DFT results

adlayer of atomic N on Al-terminated D023-ZrAl3(110), surface cell area 1.47 nm²
functional: RPBE//rev-vdW-DF2
remark: not checked against measurements; the surface itself rearranges; may be far too high, as forms that rebuild the surface were set aside
integral formation energy per adsorbate at 8.2 nm⁻², referred to gaseous N$_{2}$: -0.77 eV
integral formation energy per adsorbate at 10.2 nm⁻², referred to gaseous N$_{2}$: -0.77 eV

Ru(0001) slab with an Al(CH$_{3}$) adsorbate layer, surface cell area 1.02 nm²
functional: r2SCAN+rVV10//rev-vdW-DF2
remark: not checked against measurements; lies above a mixture of thinner and denser layers in rev-vdW-DF2
ΔE$_{f}$ per adsorbate at 2.9 nm^-2 vs. Al(s), CH$_{4}$(g), H$_{2}$(g), mean: -1.23 eV
ΔE$_{f}$ per adsorbate at 3.9 nm^-2 vs. Al(s), CH$_{4}$(g), H$_{2}$(g), mean: -1.31 eV

NiSi(111) slab with Ni/Si termination and a N(CH$_{3}$)$_{2}$ adsorbate layer, surface cell area 1.16 nm²
functional: optB88-vdW//rev-vdW-DF2
remark: not checked against measurements; the surface itself rearranges; a forced packing, past saturation
adlayer energy of formation normalized per adsorbate, 6.0 adsorbates per nm², reference gases CH$_{4}$, NH$_{3}$ and H$_{2}$: 1.47 eV
adlayer energy of formation normalized per adsorbate, 6.9 adsorbates per nm², reference gases CH$_{4}$, NH$_{3}$ and H$_{2}$: 1.97 eV

atomic fluorine on the Ru/Si-terminated (110) face of CsCl-structured RuSi, surface cell area 0.97 nm²
functional: rev-vdW-DF2
remark: not checked against measurements; the surface itself rearranges
integral formation energy per adsorbate at 12.3 nm⁻², referred to gaseous F$_{2}$: -3.28 eV

Hf/N-terminated HfN(100) with an adlayer of Br atoms, surface cell area 1.03 nm²
functional: optB88-vdW//rev-vdW-DF2
remark: not checked against measurements; the program warned about an electronic state
integral formation energy per adsorbate at 1.0 nm⁻², referred to gaseous Br$_{2}$: -3.13 eV
integral formation energy per adsorbate at 1.9 nm⁻², referred to gaseous Br$_{2}$: -3.08 eV
integral formation energy per adsorbate at 3.9 nm⁻², referred to gaseous Br$_{2}$: -2.99 eV
integral formation energy per adsorbate at 4.9 nm⁻², referred to gaseous Br$_{2}$: -2.97 eV
integral formation energy per adsorbate at 5.8 nm⁻², referred to gaseous Br$_{2}$: -2.84 eV
integral formation energy per adsorbate at 7.8 nm⁻², referred to gaseous Br$_{2}$: -2.74 eV

adlayer of atomic O on Si-terminated MnP-type RhSi(011) (axes b < a < c), surface cell area 1.58 nm²
functional: RPBE//rev-vdW-DF2
remark: not checked against measurements; the surface itself rearranges; may be far too high, as forms that rebuild the surface were set aside
integral formation energy per adsorbate at 8.8 nm⁻², referred to gaseous O$_{2}$: -2.20 eV
integral formation energy per adsorbate at 10.1 nm⁻², referred to gaseous O$_{2}$: -2.14 eV
integral formation energy per adsorbate at 13.9 nm⁻², referred to gaseous O$_{2}$: -2.03 eV

W(110) slab with a NH$_{2}$ adsorbate layer, surface cell area 1.14 nm²
functional: RPBE//rev-vdW-DF2
mean formation energy per adsorbate at 10.5 per nm², against NH$_{3}$(g) and H$_{2}$(g): -0.38 eV
mean formation energy per adsorbate at 12.3 per nm², against NH$_{3}$(g) and H$_{2}$(g): -0.18 eV
mean formation energy per adsorbate at 14.1 per nm², against NH$_{3}$(g) and H$_{2}$(g): 0.01 eV

Me-amd/CoAl(110) (Al/Co-terminated), 1.6 nm² cell, Me-amd: N,N'-dimethylacetamidinate
functional: r2SCAN+rVV10//rev-vdW-DF2
remark: not checked against measurements; the surface itself rearranges; a forced packing, past saturation; the program warned about an electronic state; the slab's lower magnetic state isn't used
adlayer energy of formation normalized per adsorbate, 4.4 adsorbates per nm², reference gases CH$_{4}$, NH$_{3}$ and H$_{2}$: 4.35 eV

CHC(ads) on δ-Ni$_{2}$Si(100), Ni termination, axes chosen so that b < a < c, surface cell area 1.05 nm²
functional: rev-vdW-DF2
remark: not checked against measurements
mean formation energy per adsorbate at 1.0 per nm², against CH$_{4}$(g) and H$_{2}$(g): 3.24 eV
mean formation energy per adsorbate at 1.9 per nm², against CH$_{4}$(g) and H$_{2}$(g): 3.23 eV
mean formation energy per adsorbate at 2.9 per nm², against CH$_{4}$(g) and H$_{2}$(g): 3.24 eV
mean formation energy per adsorbate at 3.8 per nm², against CH$_{4}$(g) and H$_{2}$(g): 3.25 eV
mean formation energy per adsorbate at 4.8 per nm², against CH$_{4}$(g) and H$_{2}$(g): 3.37 eV
mean formation energy per adsorbate at 5.7 per nm², against CH$_{4}$(g) and H$_{2}$(g): 3.45 eV

atomic bromine overlayer on the silicon-terminated (021) face of C49-TiSi$_{2}$ (unit cell with a < c < b), surface cell area 1.36 nm²
functional: optB88-vdW//rev-vdW-DF2
remark: not checked against measurements; at best metastable in rev-vdW-DF2; may be far too high, as forms that rebuild the surface were set aside
integral formation energy per adsorbate at 11.1 nm⁻², referred to gaseous Br$_{2}$: -1.32 eV

atomic bromine overlayer on the molybdenum (111) surface, surface cell area 1.2 nm²
functional: optB88-vdW//rev-vdW-DF2
remark: lies above a mixture of thinner and denser layers in rev-vdW-DF2
integral formation energy per adsorbate at 2.5 nm⁻², referred to gaseous Br$_{2}$: -2.91 eV

an adlayer of Cp on Si-terminated NiSi2(111), 1.54 nm² cell
functional: RPBE//rev-vdW-DF2
remark: not checked against measurements; a forced packing, past saturation
mean formation energy per adsorbate at 5.9 per nm², against CH$_{4}$(g) and H$_{2}$(g): 8.01 eV